orthorhombic Ca₅ScMg₆ (space group Immm, #71)
functional: r2SCAN
nearest neighbours (Sc–Mg): 3.20 Å
nearest neighbours (Ca–Mg): 3.32 Å

orthorhombic indium niobate (space group Cmcm, #63)
functional: r2SCAN
nearest neighbours (Nb–O): 1.80 Å
nearest neighbours (In–O): 2.12 Å

monoclinic Cs₂Ce₂YS₆ (space group C2/m, #12)
functional: r²SCAN+rVV10
nearest neighbours (Y–S): 2.75 Å
nearest neighbours (Ce–S): 2.78 Å
nearest neighbours (Cs–S): 3.51 Å

monoclinic Cs₂Pd₂USe₄ (space group C2/m, #12)
functional: r²SCAN+rVV10
nearest neighbours (Pd–Se): 2.50 Å
nearest neighbours (U–Se): 2.80 Å
nearest neighbours (Cs–Se): 3.55 Å

cubic Ba₂PtAu (space group Fm3̄m, #225)
functional: r2SCAN
nearest neighbours (Ba–Au): 3.38 Å
nearest neighbours (Ba–Pt): 3.38 Å

Cs4La3USe8 (space group R-3m)
functional: r²SCAN+rVV10
nearest neighbours (U–Se): 2.99 Å
nearest neighbours (La–Se): 3.03 Å
nearest neighbours (Cs–Se): 3.61 Å

CaLaAgIn (space group F-43m)
functional: r2SCAN
nearest neighbours (Ca–Ag): 3.32 Å
nearest neighbours (La–Ag): 3.32 Å
nearest neighbours (La–In): 3.32 Å

monoclinic In₃Sn₂Bi (space group P2₁/m, #11)
functional: r2SCAN
nearest neighbours (Sn–Sn): 2.98 Å
nearest neighbours (In–In): 3.02 Å
nearest neighbours (In–Bi): 3.05 Å
nearest neighbours (In–Sn): 3.10 Å